Computed values

Compound; Symmetry; Case; Method; Remark; Result
Al–ligand bond cleavage in adsorbed Al(N(CH3)2)3F yielding surface-bound Al(N(CH3)2)2F and N(CH3)2 fragments on Al-terminated Al3Ti(110); -; -; r2SCAN+rVV10//rev-vdW-DF2; this method puts whole depositions too far uphill; ΔEr (each adsorbed species calculated separately) -0.99 eV
ZrN; Fm-3m; F migration by the interstitial mechanism, under 1 bar of F2, as if the solution stayed dilute and no compound formed; r2SCAN + harmonic transition-state theory; not checked against measurements; "base-10 logarithm of the permeability in atoms per meter per second at 400 °C 6.1; base-10 logarithm of the permeability in atoms per meter per second at 800 °C 10.6"
diamond cubic silicon; Fd-3m, #227; hydrogen–gold defect pair (H_i–Au_Si), charge -1, spin 1/2, about C1 symmetry, nucleus: Au with 1 H at 1.62 Å and 4 Si at 2.39 to 2.45 Å, part of the defect, 2.45 Å from the atom with the most spin; HSE06; "transition-metal guests' couplings missed their lab check; the orbital term is left out, and may be large"; "isotropic HFCC of gold-197 -26.6 MHz; ¹⁹⁷Au anisotropic hyperfine coupling b (A∥ = a + 2b) 19.2 MHz"
CH2N(ads) → CH2(ads) + N(ads) on Si-terminated tetragonal WSi2(112); -; -; RPBE//rev-vdW-DF2; "not checked against measurements; the surface itself rearranges"; ΔEr (each adsorbed species calculated separately) -0.40 eV
rhombohedral Bi2Te3; R-3m; B on Te's site, on the 6c site with 3 Bi + 2 Te neighbours at a mean 3.36 Å; r2SCAN+rVV10; -; "Bader charge of the B atom in charge state +3 -0.11 e; Bader charge of the B atom in charge state -1 -0.10 e; Bader charge of the B atom in charge state -2 -0.58 e"
zinc-blende GeSi; -; niobium-for-silicon substitution (NbSi), ordered model, q = -1, spin moment 2 μB; HSE06; from a small supercell, whose images affect the defect strongly; "niobium–germanium distance for the 4 closest germanium neighbors 2.52 angstrom; longitudinal force constant ΦL(Nb–Ge) for the 4 Ge atoms nearest to Nb 9.7 eV/Å²"
W_Nb in Nb(110) (site depth 4.6 Å); -; -; rev-vdW-DF2; -; "height h of W above the top atoms of the bare surface -4.60 angstrom; W displacement from the ideal lattice site 0.02 angstrom; distance from the tungsten atom to its nearest niobium neighbor 2.80 angstrom; Bader charge of the tungsten atom -0.79 e; largest host-lattice atomic displacement u_max 0.06 angstrom"
freestanding (001)-oriented film of SnO2 in the α-PbO2 structure (Pbcn, 4 cation layers thick); -; Miller indices referred to a 4.7 × 5.7 × 5.2 Å cell, clean surface; r2SCAN+rVV10; "not checked against measurements; it may have no barrier to the lower form; only metastable"; "cation Bader charge averaged over cation layer 1 (layer 1 at the face with the higher vacuum level) 2.47 e; cation Bader charge averaged over cation layer 2 (layer 1 at the face with the higher vacuum level) 2.59 e; cation Bader charge averaged over cation layer 3 (layer 1 at the face with the higher vacuum level) 2.59 e; cation Bader charge averaged over cation layer 4 (layer 1 at the face with the higher vacuum level) 2.47 e"
carbon (C); Fd-3m, #227; niobium on a lattice site (NbC), charge +1, atom: C with 3 C at 1.53 Å and 1 Nb at 2.11 Å, 2.1 Å from the defect; r2SCAN ΔSCF; such values missed their lab check; "C 1s BE shift vs. pristine crystal -0.89 eV; initial-state component of the carbon 1s XPS chemical shift, referenced to the defect-free host -0.61 eV; final-state contribution to the C 1s core-level shift relative to the perfect crystal -0.28 eV"
clean (100) surface of TiN; -; O atom (bonded to 2 O) of intact adsorbed O3, adsorbed at a surface density of 0.86 × 10¹⁴ per cm²; PBEsol ΔSCF on r2SCAN+rVV10 geometries; "its lab check passed, but had no case like this; at best metastable, as a reacted form is lower"; O 1s binding energy (referenced to the Fermi level, calibrated to one measured line) 532.92 eV
a-InGaZnO4; -; "H atom (of a hydroxyl; nearest O at 0.971 and 2.20 Å; its O has Ga at 1.97 Å (which has 5 O), Ga at 2.09 Å (5 O), Zn at 2.35 Å (5 O)) at interstitial H (charge -1; as a hydroxyl; nearest metals Ga at 2.5 Å, Ga at 2.5 Å, Ga at 2.8 Å, Ga at 2.9 Å and In at 3.0 Å)"; HSE06 on r2SCAN geometries; "such values missed their lab check, which had only other elements; a learned potential made the glass; metals trap two of the electrons, and in HSE06 such forms are almost never as stable as charge +1; includes a lasting rearrangement of the glass"; "²H QCC (C_Q) 0.279 MHz; asymmetry parameter η of the electric field gradient tensor 0.02"
hydrogenated a-C containing 36 atom % H (C96H54 supercell); -; one HF molecule, most stable site in a single supercell, center 2.6 Å from the nearest unperturbed host atom, shortest guest–host distance d(H–C) = 1.90 Å; PBE0-D3(BJ) on r2SCAN+rVV10 geometries; "not checked against measurements; the glass is a bond-switching model"; solution energy (relative to the free gas, negative if bound) -0.53 eV
clean Cu(111); -; "tricarbonyl(trimethylenemethane)ruthenium adsorbed on a full inhibitor layer of diethyl sulfide (bound by Et2S → C4H9S* + ½ H2; 2.7 per nm²), surface cell area 1.48 nm²"; transition-state theory on optB88-vdW//r2SCAN+rVV10; "not checked against measurements; with estimated vibrations"; log10 of the rate coefficient for molecular desorption in s⁻¹ at 150 °C 12.9
polar orthorhombic (Pca21) HfO2 with Sc on 6.25% of the cation sites and compensating vacancies on 1.56% of the O sites; -; stress-free, one quasi-random Hf30Sc2O63 cell, uniform polarization reversal with oxygen crossing the cation planes, through Pbcm; r2SCAN+rVV10; not checked against measurements; "ferroelectric switching barrier 166.3 meV per formula unit; end-point energy difference of the switching path (final minus initial) at fixed dopant arrangement 1.8 meV per formula unit; spontaneous polarisation along c, taken as half the switched charge 67.5 μC/cm²"
Cd-doped tetragonal (P42/nmc) ZrO2 with Cd on 9.38% of cation sites and compensating vacancies on 4.69% of O sites; -; zero external stress, random alloy modelled by one Zr29Cd3O61 SQS; HSE06; "not checked against measurements; the tetragonal cell is distorted, and is tetragonal only on average"; mean optical dielectric constant 4.64
gas-phase DI process e⁻ + MoBr2(CO) → 2e⁻ + MoBr2⁺ + CO; -; -; B2GP-PLYP-D3(BJ)//ωB97X-D3(BJ); not checked against measurements; thermodynamic energy threshold E_thr at 0 K 9.44 eV
Ru(0001)-p(2×2)-O (θ = 1/4, hcp sites); -; "Hf atom (in C6H18HfN3; bonded to 3 N, and to O and 2 Ru of the surface) of the adsorbed product of the step Hf(NMe2)4 → Hf(NMe2)3* + NMe2*, adsorbed at a surface density of 0.99 × 10¹⁴ per cm²"; r2SCAN+rVV10; the product may have lower forms; "minimum Hf–N bond length 2.05 angstrom; max. Hf-N bond distance 2.13 angstrom; Hf(adsorbate)-O(surface) bond distance 2.12 angstrom; distance from Hf to the nearest surface Ru atom 2.74 angstrom; length of the longest bond from hafnium to surface ruthenium 3.41 angstrom; Δz above the uppermost heavy atom of the adsorbate-free surface 1.4 angstrom"
4H-silicon carbide; -; platinum interstitial (Pt_i), overall spin moment 1 μB when the defect charge is -1, 0 μB when it is -2; HSE06; -; "mass-weighted lattice relaxation ΔQ between the -1 and -2 charge states 1.47 amu^½ Å; max. atomic displacement, -1/-2 0.12 angstrom"
non-crystalline Si3N4 with 4.3 surface NH2 and 4.3 surface NH per square nanometer; -; reaction N-H* + Si(nPr)(OMe)3 → N-Si(nPr)(OMe)2* + MeOH (Si(nPr)(OMe)3 = trimethoxy(propyl)silane), 1.16 nm² supercell, gas pressure 10 Pa; transition-state theory on rev-vdW-DF2//r2SCAN+rVV10; "this method missed its lab check on sticking probabilities; its edge-sharing tetrahedra may be unusually reactive; one patch of a glass that a learned potential made; the slab has a lower form"; "Arrhenius activation energy of the reaction from the adsorbed state at 250 °C 1.22 eV; log10 of the first-order rate constant for reaction of the adsorbed species, in s⁻¹, at 250 °C -0.8; base-10 logarithm of the reverse rate coefficient in s⁻¹ at 250 °C 0.7; log10 of the probability of reaction per gas-surface collision at 250 °C -13.7"
Ga-Zn-O in the amorphous phase (Ga:Zn at. ratio 1:2); -; "Zn atom (bonded to 4 O; 2.57 Å from the defect) at an O vacancy holding two H (charge +2; as one H on metal and a hydroxyl; the missing O was bonded to 2 Ga and 1 Zn; nearest metals Ga at 1.8 Å, Ga at 1.9 Å, Zn at 2.3 Å, Zn at 2.7 Å and Zn at 3.6 Å)"; HSE06 on r2SCAN geometries; "such values missed their lab check; a learned potential made the glass"; electric quadrupole interaction constant C_Q(⁶⁷Zn) -5.8 MHz
vacant O site near the boundary between a nitrided SiO2 film and the polar faces of the 4H polytype of SiC; -; 0.4 Å into the amorphous SiO2 from interface 1, the Si face, (0001), of 4H-SiC against nitrided SiO2, total charge 0, reaction: Si-Si + H2 → Si-H + H-Si; r²SCAN; "one path at one site in one model; may include a change elsewhere in the stack; not checked against measurements"; "ETS − EIS 1.84 eV; barrier height for the reverse reaction 2.18 eV; reaction energy -0.35 eV"
pyrrole adsorbed on amorphous SiO2 with 4.1 F per nm²; -; molecular adsorbate, areal density 0.69 nm⁻²; r2SCAN+rVV10; "one small patch, and a learned potential made the glass; the surface is metastable, as it has a lower form"; "q_ads (Bader, net) 0.04 e; adsorption-induced vacuum level shift -0.02 eV"
elementary step HCO* → CO* + H* at the Al/Ni-terminated (110) surface of NiAl; -; -; RPBE//rev-vdW-DF2; -; activation energy from the adsorbed reactant 0.73 eV
clean (110) surface of RuAl; -; "surface Ru atom (bonded to 6 Al and 4 Ru, and to C of the adsorbate; 0.1 Å above the adsorbate-free surface's top heavy atom) beside intact adsorbed Mo(CO)6, adsorbed at a surface density of 1.00 × 10¹⁴ per cm²"; RPBE ΔSCF on r2SCAN+rVV10 geometries; "its lab check passed, but had no case like this; its calibration, in a metal, may not carry over; at best metastable, as a reacted form is lower"; Ru 3d5/2 binding energy (referenced to the Fermi level, calibrated to one measured line) 279.21 eV